{"formula": "Mo2 Se2 Ta1 Te4", "sg": "#156", "xc": "rev-vdW-DF2", "E_f [eV atom⁻¹]": -0.39}
{"formula": "Cd4 Hg1 Se5", "sg": "#82", "xc": "DFT (r2SCAN)", "E_f [eV atom⁻¹]": -0.65}
{"formula": "Ti2FeIr", "sg": "P4/mmm", "xc": "WC", "E_f [eV atom⁻¹]": -0.66}
{"formula": "Ga1 In1 O6 Sc1 Ti1", "sg": "#146", "xc": "DFT-PBEsol", "E_f [eV atom⁻¹]": -2.45}
{"formula": "Ni2AgSb", "sg": "P4/mmm", "xc": "RPA@r²SCAN", "E_f [eV atom⁻¹]": 0.05}
{"formula": "Al7 Cd1", "sg": "#225", "xc": "MACE-MPA-0 (machine-learned potential)", "E_f [eV atom⁻¹]": 0.07}
{"formula": "Hg1 Pb3 S4", "sg": "#215", "xc": "r²SCAN-L", "E_f [eV atom⁻¹]": -0.36}
{"formula": "Au3 Ni5", "sg": "#119", "xc": "TM", "remark": "doubtful: it includes the strain energy of another functional's geometry", "E_f [eV atom⁻¹]": 0.12}
{"formula": "Co4 Ge3 Hf1", "sg": "#139", "xc": "PET-OMat-S (machine-learned potential)", "E_f [eV atom⁻¹]": -0.25}
{"formula": "Fe1 O6 Pb1 Sr2", "sg": "#87", "xc": "DFT (r2SCAN)", "remark": "not the ground state", "E_f [eV atom⁻¹]": -2.07}
{"formula": "Cu3 O4 Pb1", "sg": "#7", "xc": "SevenNet-0 (machine-learned potential)", "remark": "doubtful: it relaxed to a cell whose proportions differ from the given one's by over 8%", "E_f [eV atom⁻¹]": -0.56}
{"formula": "Cu1 F4 Sr1", "sg": "#88", "xc": "DFT-PBEsol", "E_f [eV atom⁻¹]": -2.63}
{"formula": "Ba2 S2 Te2 Zr1", "sg": "#139", "xc": "DFT-PBEsol", "E_f [eV atom⁻¹]": -1.77}
{"formula": "Cr5 Mg1 Te8", "sg": "#216", "xc": "MACE-MPA-0 (machine-learned potential)", "E_f [eV atom⁻¹]": -0.26}
{"formula": "As1 Ga4 N1 P2", "sg": "#156", "xc": "DFT-PBEsol", "E_f [eV atom⁻¹]": -0.23}
{"formula": "Cr1 Mo2 S2 Se4", "sg": "#156", "xc": "r²SCAN+rVV10", "remark": "not the ground state; doubtful", "E_f [eV atom⁻¹]": -0.70}
{"formula": "Cd2 O4 Pb1", "sg": "#55", "xc": "DFT (LDA)", "remark": "doubtful: it includes the strain energy of another functional's geometry", "E_f [eV atom⁻¹]": -1.30}
{"formula": "Sc3In2N5", "sg": "Immm", "xc": "PET-MAD-S 1.6 (machine-learned potential)", "E_f [eV atom⁻¹]": -1.29}
{"formula": "Au2CuIn", "sg": "I4/mmm", "xc": "PET-OMAD-S (machine-learned potential)", "E_f [eV atom⁻¹]": -0.08}
{"formula": "Al5 As2 N1 Sb2", "sg": "#160", "xc": "rVV10", "E_f [eV atom⁻¹]": -0.22}
{"formula": "Al1 Ru3 Sn1 Y1", "sg": "#194", "xc": "optPBE-vdW", "E_f [eV atom⁻¹]": -0.21}
{"formula": "Co4 Ge1 Sc2 Sn1", "sg": "#129", "xc": "DFT (r2SCAN)", "E_f [eV atom⁻¹]": -0.38}
{"formula": "Ag1 Cu1 Ga2 Ta4", "sg": "#6", "xc": "PET-OMat-S (machine-learned potential)", "E_f [eV atom⁻¹]": 0.00}
{"formula": "Au2 Ba1 Se4 V1", "sg": "#23", "case": "moments aligned ferromagnetically", "xc": "DFT-PBEsol", "E_f [eV atom⁻¹]": -0.69}
{"formula": "Ga1 La1 Se1 Te1", "sg": "#6", "xc": "PET-MAD-S 1.6 (machine-learned potential)", "E_f [eV atom⁻¹]": -1.40}
{"formula": "Cu1 Ga1 Pd1 Pt1", "sg": "#99", "xc": "vdW-DF2", "E_f [eV atom⁻¹]": -0.30}
{"formula": "Ga5 H9", "sg": "#107", "xc": "r²SCAN+D3(BJ)", "E_f [eV atom⁻¹]": 0.24}
{"formula": "BaIn4Sb2", "sg": "C2/m", "xc": "DFT (r2SCAN)", "remark": "doubtful: it includes the strain energy of another functional's geometry", "E_f [eV atom⁻¹]": -0.37}
{"formula": "Al3 Au5", "sg": "#65", "xc": "PET-OMat-S (machine-learned potential)", "remark": "doubtful: it relaxed to a cell whose proportions differ from the given one's by over 8%", "E_f [eV atom⁻¹]": -0.28}
{"formula": "Co1 Ir1 Sc4", "sg": "#123", "xc": "BLYP", "remark": "doubtful: it includes the strain energy of another functional's geometry", "E_f [eV atom⁻¹]": -0.52}
{"formula": "F6 Re1 Sr1", "sg": "#148", "xc": "vdW-DF", "remark": "doubtful: it includes the strain energy of another functional's geometry", "E_f [eV atom⁻¹]": -3.04}
{"formula": "As2 O11 Sr1 Ta2", "sg": "#8", "xc": "DFT (r2SCAN)", "E_f [eV atom⁻¹]": -2.45}